r²SCAN+D4 run on monoclinic NSe2Br3 (#11) finished: volume per atom = 31.4 Å³/atom